Simulation summary

CoGeLa2 (R3m), lattice parameters set to La2CoSi values by PBEsol -> lowest optical phonon at the zone centre (negative if imaginary) 32.98 cm⁻¹
Al3NiW2 (R-3m) by EAM (force field) (remark: doubtful: it relaxed to a cell whose proportions differ from the given one's by over 8%) -> lowest optical phonon at the zone centre (negative if imaginary) 69.01 cm⁻¹
Ba2O6RuTa (Fm-3m) by PET-OMat-S (machine-learned potential) -> lowest optical phonon at the zone centre (negative if imaginary) 118.1 cm⁻¹
Heusler AlCu2Ti, +2% biaxial strain parallel to (110) by EAM (force field) -> lowest optical phonon at the zone centre (negative if imaginary) 135.3 cm⁻¹
GaAl2PAs2 (Immm) by PBEsol -> lowest optical phonon at the zone centre (negative if imaginary) 81.30 cm⁻¹
AlC2N2Nb3 (P3m1) by PBEsol -> lowest optical phonon at the zone centre (negative if imaginary) 71.77 cm⁻¹
AlCuTe2 (Pm), 0.5 GPa by r2SCAN+D3(BJ) -> lowest optical phonon at the zone centre (negative if imaginary) 24.19 cm⁻¹
Hf5Ni (P4/mmm), lattice parameters set to Hf5Pd values by HSE06 -> lowest optical phonon at the zone centre (negative if imaginary) 48.39 cm⁻¹
AgGeZn (F-43m) by HSE06 -> lowest optical phonon at the zone centre (negative if imaginary) 112.0 cm⁻¹
antiperovskite InNSc3 (Pm-3m), ε_[111] = -3%, uniaxial by PET-MAD-S 1.6 (machine-learned potential) -> lowest optical phonon at the zone centre (negative if imaginary) 149.5 cm⁻¹
Mn2RuSi (Pmmm) by PET-OMat-S (machine-learned potential) -> lowest optical phonon at the zone centre (negative if imaginary) 136.4 cm⁻¹
Hg2MgTe4Zn (P3m1), [11-20]–[0001] shear strain: +3.38% by PBEsol -> lowest optical phonon at the zone centre (negative if imaginary) 18.40 cm⁻¹